Computed values

We ran r²SCAN on Y2Co2Ga in P4/mbm and found that its unit cell dimension a is 7.045 angstrom and its c-axis length is 3.844 angstrom.

We ran MACE-MPA-0 (machine-learned potential) on Co3Ag2Cu2 in I4mm and found that its bulk modulus is 123 GPa.

We ran rVV10 on Nb substituting for Ta in Ta2WVS8 in P-6m2 (1 in 6) and found that its density of states within about 0.4 eV of the Fermi energy is 0.444 states/eV per atom, its spin polarization near the Fermi level is -12.24 % and its maximum atom-resolved spin moment is 0.866 μ_B.

When Zr3Pd4SbPAs2 in Fmm2 is calculated with HSE, the average bond length from P to its 4 closest atoms is 2.556 angstrom.

When V5Ga3 in Fmmm is calculated with r²SCAN, the unit cell dimension a is 9.070 angstrom, the b is 9.070 angstrom and the c-axis length is 10.77 angstrom.

When a Zr dopant on a Ta site (Zr_Ta) in ScTaRuIr in F-43m (substituted fraction x = 1/8) is calculated with rMS-RPBEl, the density of states within about 0.4 eV of the Fermi energy is 0.802 states/eV per atom.

When a W dopant on a Hf site (W_Hf) (site 1 of 2) in CaHf3Pd12 in P4/mmm (substituted fraction x = 1/6) is calculated with r²SCAN+SOC, the density of states within about 0.4 eV of the Fermi energy is 0.281 states/eV per atom.

When the (100) facet of Ga3Al2As2Sb3 in I-4m2 (8.4 Å thick) is calculated with HSE (remark: doubtful: the cells may differ in a second way, such as a distortion that only some of them made, so their differences needn't come from the stated change), the specific surface energy is 0.59 J m⁻².